Simulation summary

Calculations on Sb3Te2 in No. 166 with PET-OMat-S (machine-learned potential) (remark: doubtful: it relaxed to a cell whose proportions differ from the given one's by over 8%) yield a Hill-averaged shear modulus GH of 11.63 GPa, a Young's modulus E in the Hill approximation of 31.63 GPa, an elastic tensor component C11 of 60.11 GPa, an elastic tensor component C12 of 24.44 GPa, an elastic tensor component C13 of 29.35 GPa and an elastic tensor component C33 of 52.34 GPa.
Calculations on W2IrPt5 in Amm2 with PET-OMat-S (machine-learned potential) yield a Hill-averaged shear modulus GH of 98.82 GPa, a Young's modulus E in the Hill approximation of 265.0 GPa, a Γ-point frequency of the computational cell's topmost phonon branch of 175.7 cm⁻¹, a Poisson's ratio (Voigt–Reuss–Hill average) of 0.341, a longitudinal acoustic velocity (polycrystalline average) of 4.456 km/s and a transverse wave speed cT in a polycrystalline solid of 2.189 km/s.
Calculations on NaAgCdSeS in P3m1 (1 + 1 superlattice) with DFT-PBEsol yield a Hill-averaged shear modulus GH of 13.10 GPa, a Young's modulus E in the Hill approximation of 35.06 GPa, an elastic tensor component C11 of 67.52 GPa, an elastic tensor component C12 of 37.40 GPa, an elastic tensor component C13 of 20.62 GPa and an elastic tensor component C33 of 45.85 GPa.
With MACE-MPA-0 (machine-learned potential), we obtain for GaPd2Sr in No. 59 a Hill-averaged shear modulus GH of 18.20 GPa, a Young's modulus E in the Hill approximation of 47.89 GPa, a Poisson's ratio (Voigt–Reuss–Hill average) of 0.316, a longitudinal acoustic velocity (polycrystalline average) of 3.152 km/s, a transverse wave speed cT in a polycrystalline solid of 1.635 km/s and a Debye characteristic temperature from elastic data of 192.8 K.
Calculations on SrSbO2Br in P21/m with MACE-MPA-0 (machine-learned potential) yield a Hill-averaged shear modulus GH of 16.87 GPa, a Young's modulus E in the Hill approximation of 43.62 GPa, a Γ-point frequency of the computational cell's topmost phonon branch of 592.2 cm⁻¹, a Poisson's ratio (Voigt–Reuss–Hill average) of 0.293, a longitudinal acoustic velocity (polycrystalline average) of 3.514 km/s and a transverse wave speed cT in a polycrystalline solid of 1.901 km/s.
Calculations on LaZrCo2SiGe in P2/m (1 + 1 superlattice) with MACE-MPA-0 (machine-learned potential) yield a Hill-averaged shear modulus GH of 59.65 GPa, a Young's modulus E in the Hill approximation of 151.9 GPa, a Poisson's ratio (Voigt–Reuss–Hill average) of 0.273, a longitudinal acoustic velocity (polycrystalline average) of 5.305 km/s, a transverse wave speed cT in a polycrystalline solid of 2.965 km/s and a Debye characteristic temperature from elastic data of 372.9 K.
Calculations on GaInAl2Mn4 in No. 123 (superlattice, 1/1 stacking) with DFT-r2SCAN (remark: doubtful) yield a Hill-averaged shear modulus GH of 56.27 GPa, a Young's modulus E in the Hill approximation of 122.9 GPa, an elastic tensor component C11 of 99.43 GPa, an elastic tensor component C12 of -2.60 GPa, an elastic tensor component C13 of 37.17 GPa and an elastic tensor component C33 of 136.3 GPa.
With MACE-MPA-0 (machine-learned potential), we obtain for PbSnTi6 in No. 200 (superlattice, 1/1 stacking) a Hill-averaged shear modulus GH of 39.09 GPa, a Young's modulus E in the Hill approximation of 104.8 GPa, a Γ-point frequency of the computational cell's topmost phonon branch of 302.6 cm⁻¹, a Poisson's ratio (Voigt–Reuss–Hill average) of 0.341, a longitudinal acoustic velocity (polycrystalline average) of 4.811 km/s and a transverse wave speed cT in a polycrystalline solid of 2.364 km/s.
With PET-OMat-S (machine-learned potential), we obtain for Cr2CN in No. 187 (superlattice, 1/1 stacking) a Hill-averaged shear modulus GH of 217.9 GPa, a Young's modulus E in the Hill approximation of 530.2 GPa, a Γ-point frequency of the computational cell's topmost phonon branch of 700.8 cm⁻¹, a Poisson's ratio (Voigt–Reuss–Hill average) of 0.217, a longitudinal acoustic velocity (polycrystalline average) of 9.599 km/s and a transverse wave speed cT in a polycrystalline solid of 5.772 km/s.
Calculations on BiKSTe in No. 11 with MACE-MPA-0 (machine-learned potential) yield a Hill-averaged shear modulus GH of 15.56 GPa, a Young's modulus E in the Hill approximation of 38.95 GPa, a Poisson's ratio (Voigt–Reuss–Hill average) of 0.251, a longitudinal acoustic velocity (polycrystalline average) of 2.999 km/s, a transverse wave speed cT in a polycrystalline solid of 1.729 km/s and a Debye characteristic temperature from elastic data of 179.1 K.
With DFT-PBEsol, we obtain for AlLaTeSe in No. 1 (superlattice, 2/2 stacking) a Hill-averaged shear modulus GH of 36.94 GPa, a Young's modulus E in the Hill approximation of 91.76 GPa, a Poisson's ratio (Voigt–Reuss–Hill average) of 0.242, a longitudinal acoustic velocity (polycrystalline average) of 4.275 km/s, a transverse wave speed cT in a polycrystalline solid of 2.494 km/s and a Debye characteristic temperature from elastic data of 277.9 K.
Calculations on Fe6AlGa in P4/mmm (1 + 1 superlattice) with PET-OMat-S (machine-learned potential) yield a Hill-averaged shear modulus GH of 43.99 GPa, a Young's modulus E in the Hill approximation of 117.5 GPa, a Poisson's ratio (Voigt–Reuss–Hill average) of 0.336, a longitudinal acoustic velocity (polycrystalline average) of 4.846 km/s, a transverse wave speed cT in a polycrystalline solid of 2.408 km/s and a Debye characteristic temperature from elastic data of 353.3 K.
With SevenNet-l3i5 (machine-learned potential), we obtain for Ta2LiNaO6 in No. 146 (superlattice, 1/1 stacking) a Hill-averaged shear modulus GH of 65.05 GPa, a Young's modulus E in the Hill approximation of 161.4 GPa, a Γ-point frequency of the computational cell's topmost phonon branch of 903.7 cm⁻¹, a Poisson's ratio (Voigt–Reuss–Hill average) of 0.241, a longitudinal acoustic velocity (polycrystalline average) of 5.247 km/s and a transverse wave speed cT in a polycrystalline solid of 3.066 km/s.
With DFT-PBEsol, we obtain for ZnCdSe2 in R3m (1 + 1 superlattice) a Hill-averaged shear modulus GH of 20.24 GPa, a Young's modulus E in the Hill approximation of 54.30 GPa, a Poisson's ratio (Voigt–Reuss–Hill average) of 0.341, a longitudinal acoustic velocity (polycrystalline average) of 3.899 km/s, a transverse wave speed cT in a polycrystalline solid of 1.914 km/s and a Debye characteristic temperature from elastic data of 218.2 K.
Calculations on Ga2AlIr2YLa in No. 8 (superlattice, 1/1 stacking) with MACE-MPA-0 (machine-learned potential) yield a Hill-averaged shear modulus GH of 40.34 GPa, a Young's modulus E in the Hill approximation of 106.1 GPa, a Γ-point frequency of the computational cell's topmost phonon branch of 289.5 cm⁻¹, a Poisson's ratio (Voigt–Reuss–Hill average) of 0.315, a longitudinal acoustic velocity (polycrystalline average) of 4.022 km/s and a transverse wave speed cT in a polycrystalline solid of 2.090 km/s.
With PET-MAD-S 1.6 (machine-learned potential), we obtain for TaNbAsP in Pm (2 + 2 superlattice) a Hill-averaged shear modulus GH of 99.88 GPa, a Young's modulus E in the Hill approximation of 249.0 GPa, a Poisson's ratio (Voigt–Reuss–Hill average) of 0.247, a longitudinal acoustic velocity (polycrystalline average) of 5.600 km/s, a transverse wave speed cT in a polycrystalline solid of 3.248 km/s and a Debye characteristic temperature from elastic data of 420.2 K.